formula  space group  functional  longitudinal wave speed cL in a polycrystal [km/s]  S-wave velocity of the polycrystalline material [km/s]  θD^el [K]
TaPtGa  F-43m  PET-OMat-S (machine-learned potential)  4.322  2.153  271.7